Calculated properties

| compound | theory | energy per atom referenced to the Pbcm structure [meV/atom] |
|---|---|---|
| α-lead monoxide | optB88-vdW | 7.39 |